DFT results

We ran r²SCAN on K2Li4BiSb (Pmm2) and found that its cell volume per atom is 28.3 Å^3/atom.

We ran r2SCAN+SOC on Ti4LiCu (Cmmm) and found that its cell volume per atom is 15.7 Å^3/atom.

When NaPd2 (Fd-3m) is calculated with PBEsol, the cell volume per atom is 17.4 Å^3/atom.

We ran LDA on Sc6CuP2 (P-62m) (remark: doubtful) and found that its cell volume per atom is 17.8 Å^3/atom.